amorphous GeSe2, one HF molecule, at one cell's bottleneck, centred 2.07 Å from the nearest atom of the undisturbed glass, closest contact H to Se 2.05 Å, at the transition state | r2SCAN+rVV10 (remark: a learned potential made the glass; a lower path may be missing) | harmonic wavenumber of the guest with the glass held still (highest mode) 3290 cm-1 | harmonic wavenumber of the guest with the glass held still (2nd highest mode) 540 cm-1 | harmonic wavenumber of the guest with the glass held still (3rd highest mode) 510 cm-1 | harmonic wavenumber of the guest with the glass held still (4th highest mode) 280 cm-1 | harmonic wavenumber of the guest with the glass held still (5th highest mode) 70 cm-1